Calculated properties

r2SCAN+rVV10 gives KCuP2Se5 [P2_1/c, no. 14] a mean Bader basin volume (K) of 21.7 Å³, a mean Bader basin volume (Cu) of 14.9 Å³, a mean Bader basin volume (P) of 15.3 Å³ and a mean Bader basin volume (Se) of 32.3 Å³. r2SCAN+U gives the sodium gallium uranium iodide NaGa2UI8 [P2/m, no. 10] a mean Bader basin volume (Na) of 10.4 Å³, a mean Bader basin volume (Ga) of 20.8 Å³, a mean Bader basin volume (U) of 22.5 Å³ and a mean Bader basin volume (I) of 50.4 Å³. DFT (r2SCAN) gives K3Pr2PmO6 [C2/m] a mean Bader basin volume (K) of 19.6 Å³, a mean Bader basin volume (Pr) of 18.0 Å³, a mean Bader basin volume (Pm) of 16.7 Å³ and a mean Bader basin volume (O) of 17.2 Å³. DFT (r2SCAN) gives Sr8CaMg2 [C2/m] a mean Bader basin volume (Sr) of 37.0 Å³, a mean Bader basin volume (Ca) of 81.8 Å³ and a mean Bader basin volume (Mg) of 75.8 Å³. DFT (r2SCAN) predicts that Ca2Rh2AsP [Pmc21] has a mean Bader basin volume (Ca) of 13.5 Å³, a mean Bader basin volume (Rh) of 23.7 Å³, a mean Bader basin volume (As) of 25.4 Å³ and a mean Bader basin volume (P) of 20.4 Å³. DFT (r2SCAN) predicts that intermetallic Pd2CuGa [I4/mmm, no. 139] has a mean Bader basin volume (Pd) of 16.0 Å³, a mean Bader basin volume (Cu) of 11.1 Å³ and a mean Bader basin volume (Ga) of 11.7 Å³. r2SCAN+U gives the iron aluminum oxide FeAl2O4 [P1, no. 1] a mean Bader basin volume (Fe) of 10.6 Å³, a mean Bader basin volume (Al) of 3.3 Å³ and a mean Bader basin volume (O) of 12.7 Å³. DFT (r2SCAN) gives the hafnium oxide HfO2 [C2/m, no. 12] a mean Bader basin volume (Hf) of 10.4 Å³ and a mean Bader basin volume (O) of 16.6 Å³. r2SCAN+U predicts that the cerium actinium uranium oxide Ce2AcUO8 [Pmmm, no. 47] has a mean Bader basin volume (Ce) of 15.5 Å³, a mean Bader basin volume (Ac) of 19.8 Å³, a mean Bader basin volume (U) of 14.9 Å³ and a mean Bader basin volume (O) of 13.0 Å³. DFT (r2SCAN) gives KNd(SO4)2 [P-1] a mean Bader basin volume (K) of 18.2 Å³, a mean Bader basin volume (Nd) of 16.4 Å³, a mean Bader basin volume (S) of 3.4 Å³ and a mean Bader basin volume (O) of 14.7 Å³. DFT (r2SCAN) gives intermetallic LaMnNi2 [R-3m, no. 166] a mean Bader basin volume (La) of 23.1 Å³, a mean Bader basin volume (Mn) of 15.6 Å³ and a mean Bader basin volume (Ni) of 17.6 Å³. DFT (r2SCAN) gives intermetallic AgAu2 [Cmcm, no. 63] a mean Bader basin volume (Ag) of 15.4 Å³ and a mean Bader basin volume (Au) of 18.4 Å³. r2SCAN+U predicts that Mo4O4(PO4)5 [Cc, no. 9] has a mean Bader basin volume (Mo) of 8.9 Å³, a mean Bader basin volume (P) of 2.8 Å³ and a mean Bader basin volume (O) of 15.7 Å³. DFT (r2SCAN) gives ScTi2In [Cmcm] a mean Bader basin volume (Sc) of 12.8 Å³, a mean Bader basin volume (Ti) of 18.0 Å³ and a mean Bader basin volume (In) of 32.1 Å³. DFT (r2SCAN) gives La2Ni4CuSb3 [P-4m2] a mean Bader basin volume (La) of 21.6 Å³, a mean Bader basin volume (Ni) of 15.2 Å³, a mean Bader basin volume (Cu) of 15.5 Å³ and a mean Bader basin volume (Sb) of 23.9 Å³. r2SCAN+rVV10 gives NaZn2(SO3)2(OH)·H2O [P-1, no. 2] a mean Bader basin volume (Na) of 8.9 Å³, a mean Bader basin volume (Zn) of 8.9 Å³, a mean Bader basin volume (H) of 1.7 Å³, a mean Bader basin volume (S) of 13.7 Å³ and a mean Bader basin volume (O) of 14.3 Å³.